harmonic transition-state theory on RPBE//rev-vdW-DF2 gives the reaction Cu(P(CH3)3)(acac)* → Cu(P(CH3)3)* + acac* on Al-terminated θ-CuAl2(001) precovered with 10.9 Al per nm² (1.83 nm² cell, acac: acetylacetonate) (remark: the surface itself rearranges; the layer rearranges into a higher form than its reference, and a lower one may exist; the saddle has no imaginary mode on a rigid slab; an earlier saddle may be higher) a log10 of the backward rate constant in s⁻¹ (300 °C, per site at unit coverages) of 0.4.
harmonic transition-state theory on optB88-vdW//rev-vdW-DF2 predicts that the reaction NH* + O* → OH* + N* on Sc/Si-terminated ScSi(010) (axes c < a < b) (remark: the same calculation in rev-vdW-DF2 missed its lab check on barriers) has a log10 of the backward rate constant in s⁻¹ (300 °C, per site at unit coverages) of 12.7.